DFT results

compound; symmetry; case; theory; DOS within ~0.4 eV of EF [states/eV per atom]; strain-induced change in total energy [meV/atom]; mean in-plane normal stress in the tension-positive convention [GPa]
IrGa4Al; I4/mcm; -1.2% biaxial strain in the (001) plane; N12; 0.365; 3.217; -2.588